Q: What does revPBE give for TaNb2W3C5 in Cm (remark: doubtful: it includes the strain energy of another functional's geometry)?
A: The mixing enthalpy with respect to Cm Nb3W3C5 and Cm Ta3W3C5 is -5.796 meV/atom.